crystal	symmetry	case	theory	remark	vacancy–solute binding energy, positive for attraction [eV]
Ni2Al3 intermetallic	P-3m1	ruthenium diffusion via vacancies, on the Al sublattice, in a pair with one Al vacancy	RPBE on r2SCAN geometries	not checked against measurements; the host rearranges differently round the pair and the lone vacancy; in the lowest pair an atom of Ni has filled the Al vacancy and left its own site empty	0.38